Computed values

r2SCAN run on Ir2PtNiAl2 in P4mm finished: unit-cell parameter a = 2.921 Å, lattice constant c = 9.346 Å, D_calc = 14.41 g/cm³, mean nearest-neighbour distance = 2.513 Å, mean Ni–neighbor distance (13 nearest neighbors) = 2.662 Å